Calculated properties

We ran r2SCAN meta-GGA on Hg1 Tb1 in Pm-3m and found that its elastic tensor component C11 is 98.6 GPa, its elastic tensor component C12 is 61.7 GPa and its elastic tensor component C44 is 36.9 GPa.
When Ge3 Pr2 Zn6 in P-62m is calculated with r2SCAN meta-GGA, the elastic tensor component C11 is 167 GPa, the elastic tensor component C12 is 47.2 GPa, the elastic tensor component C13 is 45.6 GPa, the elastic tensor component C33 is 153 GPa and the elastic tensor component C44 is 56.2 GPa.
We ran r2SCAN meta-GGA on C1 Ga1 La4 in Cmc21 and found that its elastic tensor component C44 is 3.3 GPa, its elastic tensor component C55 is 27.7 GPa and its elastic tensor component C66 is 28.6 GPa.
When P2 Sb1 Ti5 in I4/mcm is calculated with r2SCAN meta-GGA, the elastic tensor component C11 is 294 GPa, the elastic tensor component C12 is 62.4 GPa, the elastic tensor component C13 is 83.3 GPa, the elastic tensor component C33 is 257 GPa, the elastic tensor component C44 is 101 GPa and the elastic tensor component C66 is 87.2 GPa.
We ran r²SCAN+rVV10 on As1 Te1 in P-1 and found that its elastic tensor component C45 is 0.9 GPa, its elastic tensor component C46 is -1.4 GPa and its elastic tensor component C56 is 0.4 GPa.
We ran r2SCAN meta-GGA on Li6CuB4O10 in P1 and found that its elastic tensor component C45 is -20.7 GPa, its elastic tensor component C46 is -2.0 GPa and its elastic tensor component C56 is -0.3 GPa.
We ran r2SCAN meta-GGA on Ti5B6 in Cmmm and found that its elastic tensor component C11 is 586 GPa, its elastic tensor component C12 is 53.6 GPa, its elastic tensor component C13 is 92.4 GPa, its elastic tensor component C22 is 501 GPa, its elastic tensor component C23 is 113 GPa and its elastic tensor component C33 is 435 GPa.
When P1 Ti3 in I-4 is calculated with r2SCAN meta-GGA, the elastic tensor component C11 is 273 GPa, the elastic tensor component C12 is 105 GPa, the elastic tensor component C13 is 80.9 GPa, the elastic tensor component C33 is 296 GPa, the elastic tensor component C44 is 87.0 GPa and the elastic tensor component C66 is 91.9 GPa.
When triclinic H3BO3 is calculated with r²SCAN+rVV10, the elastic tensor component C45 is -1.9 GPa, the elastic tensor component C46 is -2.6 GPa and the elastic tensor component C56 is 1.4 GPa.
We ran r2SCAN meta-GGA on Ba2 F6 La1 in Immm and found that its elastic tensor component C11 is 113 GPa, its elastic tensor component C12 is 55.5 GPa, its elastic tensor component C13 is 33.7 GPa, its elastic tensor component C22 is 96.4 GPa, its elastic tensor component C23 is 56.3 GPa and its elastic tensor component C33 is 113 GPa.
When Bi6 Ca1 O20 P4 in P-1 is calculated with r2SCAN meta-GGA, the elastic tensor component C11 is 157 GPa, the elastic tensor component C12 is 24.6 GPa, the elastic tensor component C13 is 46.9 GPa, the elastic tensor component C22 is 136 GPa, the elastic tensor component C23 is 45.6 GPa and the elastic tensor component C33 is 104 GPa.
When C3 Ta2 V1 in C2/m is calculated with r2SCAN meta-GGA, the elastic tensor component C11 is 584 GPa, the elastic tensor component C12 is 153 GPa, the elastic tensor component C13 is 166 GPa, the elastic tensor component C22 is 566 GPa, the elastic tensor component C23 is 155 GPa and the elastic tensor component C33 is 567 GPa.
We ran r²SCAN+rVV10 on C12H13NO in P21 and found that its elastic tensor component C46 is 0.2 GPa.
We ran r2SCAN meta-GGA on FeGa in R-3m and found that its elastic tensor component C11 is 196 GPa, its elastic tensor component C12 is 102 GPa, its elastic tensor component C13 is 90.9 GPa, its elastic tensor component C33 is 201 GPa, its elastic tensor component C44 is 63.6 GPa and its elastic tensor component C14 is -18.6 GPa.
We ran r2SCAN meta-GGA on Ca2 Hf1 P4 Zr1 in P2/m and found that its elastic tensor component C44 is 71.4 GPa, its elastic tensor component C55 is 70.8 GPa, its elastic tensor component C66 is 62.6 GPa, its elastic tensor component C15 is -20.6 GPa, its elastic tensor component C25 is 20.7 GPa and its elastic tensor component C35 is 0.0 GPa.
We ran r2SCAN meta-GGA on C2 Co1 Er1 in Amm2 and found that its elastic tensor component C11 is 242 GPa, its elastic tensor component C12 is 82.1 GPa, its elastic tensor component C13 is 101 GPa, its elastic tensor component C22 is 433 GPa, its elastic tensor component C23 is 190 GPa and its elastic tensor component C33 is 358 GPa.